First-principles data

* an O vacancy in amorphous In-Zn oxide (In:Zn = 1:2), 156-atom sample no. 4, Fermi level at the conduction band minimum, against ½O2: HISS (remark: a learned potential made the glass; not checked against measurements) E_form,min + E_mig (long-range), charge +2 3.39 eV
* O vacancy in amorphous In–Zn–O with a cation ratio In:Zn of 5:1, 174-atom sample no. 3, Fermi level at the conduction band minimum, against ½O2: r²SCAN (remark: a learned potential made the glass; not checked against measurements; corrected for the glass's own relaxation) E_form,min + E_mig (long-range), charge +2 2.10 eV
* H interstitial in amorphous In-Ga-O (In:Ga = 1:2), 180-atom sample no. 7, Fermi level at the conduction band minimum, against ½H2: HSE (remark: a learned potential made the glass; the activation energy is too high, to judge by measurements) E_form,min + E_mig (long-range), charge +1 0.49 eV
* H interstitial in amorphous Ga-Zn-O (Ga:Zn = 2:1), 168-atom sample no. 8, Fermi level at the conduction band minimum, against ½H2: HSE06 (relaxed in HSE06) (remark: a learned potential made the glass; the activation energy is too high, to judge by measurements) E_form,min + E_mig (long-range), charge +1 1.19 eV